First-principles data

diffusion of the interstitial H along the Σ13 (510)[001] symmetric tilt grain boundary in rock-salt TiN by RPBE (remark: not checked against measurements; a path might leave an antisite behind) -> migration barrier along the easiest direction, referenced to bulk 0.64 eV